Relaxed structures from a DFT study of the aqueous cleavage of the Ge-Ge bond of Ge(OH)3-GeH3 (a cluster model of germanium) by water (helped by NH3); 3 further explicit waters

They can include metastable forms and fragments. Learned potentials proposed many of the starting structures.

The reactants' complex (2 Ge, 17 H, 1 N and 7 O atoms, singlet), relaxed in B3LYP-D4 in a continuum of water:
27
pbc="F F F"
O -0.463 1.659 1.56
Ge -0.401 -0.14 1.273
O -0.294 -0.171 -0.524
O 1.177 -0.705 1.913
Ge -2.251 -1.402 2.231
O 3.191 0.566 0.517
N -2.25 -1.59 -1.652
O 1.671 2.884 0.25
O 0.295 2.046 -2.039
O 2.118 -0.894 -1.621
H -0.579 1.87 2.501
H -1.053 -0.717 -0.957
H 1.94 -0.245 1.474
H -2.258 -1.167 3.749
H -2.031 -2.886 1.904
H -3.546 -0.886 1.589
H 2.735 1.435 0.404
H 2.959 0.064 -0.297
H -3.169 -1.168 -1.5
H -2.132 -1.685 -2.664
H -2.296 -2.538 -1.27
H 1.305 2.726 -0.65
H 0.948 2.548 0.827
H 0.845 1.717 -2.765
H 0.049 1.239 -1.523
H 1.224 -0.719 -1.236
H 2.265 -1.843 -1.493

The products' complex (2 Ge, 17 H, 1 N and 7 O atoms, singlet), relaxed in B3LYP-D4 in a continuum of water:
27
pbc="F F F"
O -2.095 -1.873 -1.452
Ge -1.292 -0.5 -0.621
O 0.179 0.064 -1.314
O -2.647 0.668 -0.587
Ge 1.313 -3.701 -0.042
O -1.384 2.942 0.437
N 2.061 0.556 0.493
O 0.291 2.676 -1.668
O -0.944 -0.998 1.089
O -0.036 1.354 2.323
H -1.468 -2.596 -1.616
H 0.72 -3.207 -1.372
H -2.338 1.524 -0.207
H 2.254 -4.889 -0.316
H 0.179 -4.154 0.893
H 2.107 -2.565 0.622
H -1.775 3.821 0.548
H -0.773 3.003 -0.345
H 2.564 -0.282 0.8
H 2.735 1.253 0.162
H 1.351 0.307 -0.283
H 0.225 1.672 -1.61
H -0.107 2.912 -2.519
H 1.509 0.944 1.284
H -1.709 -1.428 1.504
H -0.42 0.493 2.045
H -0.5 2.004 1.75

An intermediate (2 Ge, 17 H, 1 N and 7 O atoms, singlet), relaxed in B3LYP-D4 in a continuum of water:
27
pbc="F F F"
O 1.569 0.459 -1.991
Ge 0.313 1.434 -0.857
O -1.096 0.465 -1.569
O 0.695 2.944 -1.829
Ge 1.53 0.802 1.168
O 1.632 -2.126 -1.424
N -0.124 -2.716 0.663
O -0.997 2.408 0.216
O -2.109 1.087 2.254
O -2.296 -0.997 0.407
H 1.415 0.62 -2.935
H -0.749 -0.167 -2.219
H 0.192 3.687 -1.463
H 1.764 2.054 2.039
H 2.897 0.171 0.839
H 0.717 -0.205 2.005
H 2.551 -2.332 -1.199
H 1.629 -1.148 -1.656
H -0.419 -3.695 0.584
H 0.339 -2.58 1.567
H 0.551 -2.486 -0.111
H -1.665 1.612 1.525
H -1.749 2.705 -0.32
H -1.406 0.91 2.896
H -2.288 -0.354 1.155
H -1.93 -0.469 -0.347
H -0.966 -2.082 0.606

An intermediate (2 Ge, 17 H, 1 N and 7 O atoms, singlet), relaxed in B3LYP-D4 in a continuum of water:
27
pbc="F F F"
O 2.679 0.222 -1.177
Ge 1.146 0.978 -1.576
O 1.552 1.948 -3.008
O -0.051 -0.298 -1.962
Ge -2.743 1.622 -0.477
O 2.334 -1.524 0.879
N 0.733 0.455 2.204
O -1.603 -1.11 1.854
O -0.069 -2.336 -0.114
O 0.555 1.986 -0.231
H 2.608 -0.424 -0.425
H 0.817 2.518 -3.289
H -0.974 0.034 -1.912
H -4.138 2.214 -0.974
H -3.4 0.61 0.583
H -2.672 0.503 -1.638
H 3.008 -2.196 1.059
H 1.533 -2.008 0.557
H 0.903 0.918 3.101
H 0.709 1.149 1.429
H -0.179 -0.058 2.213
H -2.26 -0.549 1.402
H -1.169 -1.622 1.132
H -0.085 -1.68 -0.854
H -0.269 -3.196 -0.514
H -0.446 2.072 -0.254
H 1.482 -0.229 1.994
